orthorhombic O9 Sb1 Ta3 (Pnma, orthorhombic) was studied in DFT-r2SCAN, where its modulus of rigidity equals 91 GPa and its elastic modulus (E) equals 217 GPa.
W10Ge10Si9 (Amm2) was studied in DFT-r2SCAN, where its modulus of rigidity equals 144 GPa and its elastic modulus (E) equals 349 GPa.
tetragonal Ac3 N8 Ta3 (P4/mbm, tetragonal) was studied in DFT-r2SCAN, where its modulus of rigidity equals 97 GPa and its elastic modulus (E) equals 249 GPa.
Within DFT-r2SCAN, orthorhombic Mg5 Sn2 (Ibam, orthorhombic) is found to have a modulus of rigidity of 13 GPa and an elastic modulus (E) of 37 GPa.
Within DFT-r2SCAN, triclinic Ir15 La16 Mn1 O48 (P-1, triclinic) is found to have a modulus of rigidity of 49 GPa and an elastic modulus (E) of 136 GPa.
AlTi2VO6 (R3) was studied in DFT-r2SCAN, where its modulus of rigidity equals 102 GPa and its elastic modulus (E) equals 266 GPa.
Within DFT-r2SCAN, orthorhombic Al1 Fe1 Ta1 (Cmcm, orthorhombic) is found to have a modulus of rigidity of 122 GPa and an elastic modulus (E) of 296 GPa.
Within DFT-r2SCAN, KErS2 (R-3m) is found to have a modulus of rigidity of 32 GPa and an elastic modulus (E) of 80 GPa.